Computed values

Formula & System & Method & Remark & Result \\
\hline
short-circuited WN(0001)/Hf0.5Zr0.5O2(111)/WN(0001) capacitor with a polar Pca2_1 film and N-terminated electrodes & 6 cation layers thick, ordered alloy, NiAs-type WN strained to match the film, abrupt interfaces, single domain, polarization relative to cubic fluorite & LDA on r²SCAN+rVV10 geometries & the same calculation in HSE06 missed its lab check; an electrode reconstructed & electron Schottky barrier height with polarization pointing away from the interface 1.47 eV; φ_Bn at the interface where P points from the film into the electrode 2.03 eV; φ_Bp at the interface where P points from the electrode into the film 2.50 eV; hole injection barrier at the electrode to which the polarization points 1.94 eV \\
shorted parallel-plate capacitor made of (0001)-oriented WZ Al0.67Sc0.33N and (111)-oriented, zirconium-terminated ZrN electrodes & single-domain film of 8 cation layers, zigzag-chain ordering of the minority cation, abrupt interfaces, rocksalt ZrN coherently strained to the film & TASK on r²SCAN+rVV10 geometries & the same calculation in HSE06 missed its lab check & electron Schottky barrier height with polarization pointing away from the interface 1.06 eV; φ_Bn at the interface where P points from the film into the electrode 0.63 eV; φ_Bp at the interface where P points from the electrode into the film 2.79 eV; hole injection barrier at the electrode to which the polarization points 3.22 eV \\
Cu(111)/w-GaN(0001)/Cu(111) capacitor in short circuit & t_FE = 8 cation layers, Cu (FCC) strained to match the FE, single domain, abrupt metal/FE interfaces & RPBE on r²SCAN+rVV10 geometries & the same calculation in HSE06 missed its lab check; in GaN, electron barriers came out too high and hole barriers too low & electron Schottky barrier height with polarization pointing away from the interface 0.87 eV; φ_Bn at the interface where P points from the film into the electrode 0.96 eV; φ_Bp at the interface where P points from the electrode into the film 1.15 eV; hole injection barrier at the electrode to which the polarization points 1.06 eV \\
shorted MIM capacitor with W(110) electrodes and a tetragonal (P42/nmc) Hf0.5Zr0.5O2(100) dielectric & 8 cation planes thick, ordered alloy, clamped to the polar phase's lattice, pseudocubic indices, fourfold axis in the plane along the polar phase's long axis, bcc W strained to fit the film, abrupt single-domain model & RPBE on r²SCAN+rVV10 geometries & the same calculation in HSE06 missed its lab check & (φ_n,top + φ_n,bottom)/2 0.98 eV; hole injection barrier averaged over the top and bottom electrodes 3.38 eV \\
wurtzite AlN(0001) capacitor with shorted CoSi2(110) electrodes & 8-cation-layer film, CaF2-type CoSi2 strained to the film lattice, abrupt monodomain model & r²SCAN+rVV10 & the same calculation in HSE06 missed its lab check & electron Schottky barrier height with polarization pointing away from the interface 1.72 eV; φ_Bn at the interface where P points from the film into the electrode 2.88 eV; φ_Bp at the interface where P points from the electrode into the film 3.23 eV; hole injection barrier at the electrode to which the polarization points 2.08 eV \\
W(110)/w-AlN(0001)/W(110) capacitor in short circuit & monodomain ferroelectric 8 cation layers thick, bcc W strained to be commensurate with it, sharp interfaces & r²SCAN+rVV10 & the same calculation in HSE06 missed its lab check & electron Schottky barrier height with polarization pointing away from the interface 2.10 eV; φ_Bn at the interface where P points from the film into the electrode 2.96 eV; φ_Bp at the interface where P points from the electrode into the film 2.85 eV; hole injection barrier at the electrode to which the polarization points 1.99 eV \\
short-circuited SrRuO3/BaTiO3/SrRuO3 (001) capacitor with a tetragonal P4mm film and RuO2-terminated electrodes & 17 cation planes thick, ending in BaO, cubic perovskite SrRuO3 strained to fit the film, abrupt single-domain model, with Ca in place of all the outermost cations at its top interface, polarized toward the top interface & PBEsol with a finer k-mesh on r²SCAN+rVV10 geometries & the same calculation in HSE06 missed its lab check; sensitive to spin; a band edge may be pinned at the Fermi level & electron Schottky barrier height with polarization pointing away from the interface 0.81 eV; φ_Bn at the interface where P points from the film into the electrode 0.15 eV; φ_Bp at the interface where P points from the electrode into the film 0.99 eV; hole injection barrier at the electrode to which the polarization points 1.65 eV \\
short-circuited TiN(111)/Hf0.5Zr0.5O2(001)/TiN(111) capacitor with a polar Pca2_1 film and Ti-terminated electrodes & film: 8 cation layers of ordered alloy, electrodes: rock-salt TiN strained to film, model: abrupt and single-domain, P reference: cubic fluorite, top interface: 1/6 O added per outermost cation, P direction: toward top & LDA on r²SCAN+rVV10 geometries & the same calculation in HSE06 missed its lab check; sensitive to spin & electron Schottky barrier height with polarization pointing away from the interface 0.69 eV; φ_Bn at the interface where P points from the film into the electrode 0.72 eV; φ_Bp at the interface where P points from the electrode into the film 3.29 eV; hole injection barrier at the electrode to which the polarization points 3.26 eV \\
a shorted capacitor of wurtzite Al0.75Sc0.25N (0001) between B-ended TiB2(0001) electrodes & 8 cation planes thick, ordered alloy with zigzag chains of the rarer cation, AlB2-type TiB2 strained to fit the film, abrupt single-domain model & TASK on r²SCAN+rVV10 geometries & the same calculation in HSE06 missed its lab check; the electrode is strained by up to 6.8% & electron Schottky barrier height with polarization pointing away from the interface 1.65 eV; φ_Bn at the interface where P points from the film into the electrode 3.09 eV; φ_Bp at the interface where P points from the electrode into the film 3.30 eV; hole injection barrier at the electrode to which the polarization points 1.87 eV \\
short-circuited WN(0001)/HfO2(001)/WN(0001) capacitor with a polar Pca2_1 film and W-terminated electrodes & monodomain ferroelectric 8 cation layers thick, NiAs-phase WN strained to be commensurate with it, sharp interfaces, zero of polarization at cubic fluorite & r²SCAN+rVV10 & the same calculation in HSE06 missed its lab check; the electrode is strained by up to 6.7% & electron Schottky barrier height with polarization pointing away from the interface 1.64 eV; φ_Bn at the interface where P points from the film into the electrode 2.05 eV; φ_Bp at the interface where P points from the electrode into the film 3.34 eV; hole injection barrier at the electrode to which the polarization points 2.93 eV \\
polar o-phase (Pca21) Hf0.5Zr0.5O2 (111) layer between two grounded Rh (111) contacts & 6 cation layers thick, ordered alloy, fcc Rh strained to match the film, abrupt interfaces, single domain, polarization relative to cubic fluorite & PBEsol on r²SCAN+rVV10 geometries & the same calculation in HSE06 missed its lab check & electron Schottky barrier height with polarization pointing away from the interface 1.79 eV; φ_Bn at the interface where P points from the film into the electrode 1.88 eV; φ_Bp at the interface where P points from the electrode into the film 2.23 eV; hole injection barrier at the electrode to which the polarization points 2.14 eV \\
a shorted capacitor of wurtzite Al0.75Y0.25N (0001) between N-ended TaN(111) electrodes & 8 cation planes thick, ordered alloy with zigzag chains of the rarer cation, rock-salt TaN strained to fit the film, abrupt single-domain model & PBEsol with a finer k-mesh on r²SCAN+rVV10 geometries & the same calculation in HSE06 missed its lab check; the electrode is strained by up to 7.8%; an electrode reconstructed & electron Schottky barrier height with polarization pointing away from the interface 0.84 eV; φ_Bn at the interface where P points from the film into the electrode 1.09 eV; φ_Bp at the interface where P points from the electrode into the film 1.85 eV; hole injection barrier at the electrode to which the polarization points 1.60 eV \\
polar o-phase (Pca21) ZrO2 (111) layer between two grounded Rh (111) contacts & single-domain slab with 6 cation planes, fcc rhodium strained to fit it, atomically abrupt interfaces, polarization measured from the cubic fluorite structure & PBEsol with a finer k-mesh on r²SCAN+rVV10 geometries & the same calculation in HSE06 missed its lab check & electron Schottky barrier height with polarization pointing away from the interface 1.63 eV; φ_Bn at the interface where P points from the film into the electrode 1.73 eV; φ_Bp at the interface where P points from the electrode into the film 2.18 eV; hole injection barrier at the electrode to which the polarization points 2.08 eV \\
shorted parallel-plate capacitor made of (0001)-oriented WZ AlN and (111)-oriented, titanium-terminated TiC electrodes & single-domain film of 8 cation layers, sharp interfaces, rocksalt TiC electrodes strained to the film lattice & RPBE on r²SCAN+rVV10 geometries & the same calculation in HSE06 missed its lab check & electron Schottky barrier height with polarization pointing away from the interface 1.77 eV; φ_Bn at the interface where P points from the film into the electrode 2.53 eV; φ_Bp at the interface where P points from the electrode into the film 2.60 eV; hole injection barrier at the electrode to which the polarization points 1.83 eV \\
short-circuited ZrB2(0001)/Hf0.5Zr0.5O2(001)/ZrB2(0001) capacitor with a polar Pca2_1 film and Zr-terminated electrodes & 8 cation layers thick, ordered alloy, AlB2-type ZrB2 strained to match the film, abrupt interfaces, single domain, polarization relative to cubic fluorite & spin-polarized r²SCAN+rVV10 on geometries relaxed without spin & the same calculation in HSE06 missed its lab check; the film became distorted at an interface & electron Schottky barrier height with polarization pointing away from the interface 0.90 eV; φ_Bn at the interface where P points from the film into the electrode 0.48 eV; φ_Bp at the interface where P points from the electrode into the film 3.70 eV; hole injection barrier at the electrode to which the polarization points 4.11 eV \\
shorted parallel-plate capacitor made of (0001)-oriented WZ AlN and (111)-oriented, titanium-terminated TiN electrodes & single-domain film of 16 cation layers, sharp interfaces, rocksalt TiN electrodes strained to the film lattice & HSE06 band edges on the r²SCAN+rVV10 line-up & this method missed its lab check; sensitive to spin & electron Schottky barrier height with polarization pointing away from the interface 2.21 eV; φ_Bn at the interface where P points from the film into the electrode 2.59 eV; φ_Bp at the interface where P points from the electrode into the film 3.47 eV; hole injection barrier at the electrode to which the polarization points 3.09 eV \\
a shorted capacitor of wurtzite Al0.67Sc0.33N (0001) between Al(111) electrodes & 8 cation planes thick, ordered alloy with zigzag chains of the rarer cation, fcc Al strained to fit the film, abrupt single-domain model, with 1/3 N removed and 1/3 O added for each outermost cation at its top interface, polarized away from the top interface & HSE06 band edges on the r²SCAN+rVV10 line-up & this method missed its lab check & electron Schottky barrier height with polarization pointing away from the interface 1.19 eV; φ_Bn at the interface where P points from the film into the electrode 1.46 eV; φ_Bp at the interface where P points from the electrode into the film 3.05 eV; hole injection barrier at the electrode to which the polarization points 2.78 eV \\
Pt(110)/w-AlN(0001)/Pt(110) capacitor in short circuit & t_FE = 8 cation layers, Pt (FCC) strained to match the FE, single domain, abrupt metal/FE interfaces & HSE06 band edges on the r²SCAN+rVV10 line-up & this method missed its lab check; an electrode reconstructed & electron Schottky barrier height with polarization pointing away from the interface 3.66 eV; φ_Bn at the interface where P points from the film into the electrode 3.50 eV; φ_Bp at the interface where P points from the electrode into the film 2.01 eV; hole injection barrier at the electrode to which the polarization points 2.16 eV \\
Ta(110)/w-Al0.67Sc0.33N(0001)/Ta(110) capacitor in short circuit & 8 cation planes thick, ordered alloy with zigzag chains of the rarer cation, bcc Ta strained to fit the film, single domain & PBEsol with a finer k-mesh on r²SCAN+rVV10 geometries & the same calculation in HSE06 missed its lab check; the electrode is strained by up to 5.2%; an interface reacted & electron Schottky barrier height with polarization pointing away from the interface 0.67 eV; φ_Bn at the interface where P points from the film into the electrode 0.74 eV; φ_Bp at the interface where P points from the electrode into the film 2.15 eV; hole injection barrier at the electrode to which the polarization points 2.08 eV \\
Pt(001)/P4mm-PbTiO3(001)/Pt(001) junction in short circuit & ferroelectric thickness 17 cation layers, PbO terminal planes, -3% strain along both in-plane axes, fcc platinum contacts strained to match the film, ideally abrupt interfaces, one domain & HSE06 band edges on the r²SCAN+rVV10 line-up & this method missed its lab check & electron Schottky barrier height with polarization pointing away from the interface 2.22 eV; φ_Bn at the interface where P points from the film into the electrode 1.43 eV; φ_Bp at the interface where P points from the electrode into the film 0.78 eV; hole injection barrier at the electrode to which the polarization points 1.58 eV \\
Pt(001)/P4mm-BaTiO3(001)/Pt(001) junction in short circuit & 13 cation planes thick, ending in BaO, fcc Pt strained to fit the film, abrupt single-domain model & r²SCAN+rVV10 & the same calculation in HSE06 missed its lab check & electron Schottky barrier height with polarization pointing away from the interface 0.59 eV; φ_Bn at the interface where P points from the film into the electrode 1.02 eV; φ_Bp at the interface where P points from the electrode into the film 1.65 eV; hole injection barrier at the electrode to which the polarization points 1.21 eV \\
MFM capacitor at V = 0 (film: Pca21 Hf0.5Zr0.5O2 (111), both electrodes: Ru (0001)) & d = 6 cation planes, ordered cation sublattice, hcp Ru strained to be commensurate with the film, one domain, abrupt junctions, P referred to cubic fluorite, added F to outermost cation ratio of 1/2 at the top junction, P↓ (away from the top) & TASK on r²SCAN+rVV10 geometries & the same calculation in HSE06 missed its lab check & electron Schottky barrier height with polarization pointing away from the interface 2.04 eV; φ_Bn at the interface where P points from the film into the electrode 2.43 eV; φ_Bp at the interface where P points from the electrode into the film 3.30 eV; hole injection barrier at the electrode to which the polarization points 2.91 eV \\
a shorted capacitor of wurtzite Ga0.67Sc0.33N (0001) between Ta-ended TaN(111) electrodes & 8 cation planes thick, ordered alloy with zigzag chains of the rarer cation, rock-salt TaN strained to fit the film, single domain & RPBE on r²SCAN+rVV10 geometries & the same calculation in HSE06 missed its lab check; the electrode is strained by up to 6.5%; an interface reacted & electron Schottky barrier height with polarization pointing away from the interface 1.62 eV; φ_Bn at the interface where P points from the film into the electrode 0.94 eV; φ_Bp at the interface where P points from the electrode into the film 1.51 eV; hole injection barrier at the electrode to which the polarization points 2.19 eV \\
polar orthorhombic HfO2(001) thin film (space group Pca2_1) with silicon-terminated MoSi2(001) top and bottom electrodes shorted together & 8 cation planes thick, tetragonal MoSi2 strained to fit the film, abrupt single-domain model, polarization counted from cubic fluorite & PBEsol with a finer k-mesh on r²SCAN+rVV10 geometries & the same calculation in HSE06 missed its lab check & electron Schottky barrier height with polarization pointing away from the interface 1.65 eV; φ_Bn at the interface where P points from the film into the electrode 2.28 eV; φ_Bp at the interface where P points from the electrode into the film 2.80 eV; hole injection barrier at the electrode to which the polarization points 2.17 eV \\